## AuZn5 in P-62m
r2SCAN results
bulk modulus B0: 112 GPa

## C22H28I2N4O2PtS2 in P-1
r2SCAN+rVV10 results
average Bader volume per I atom: 47.0 Å3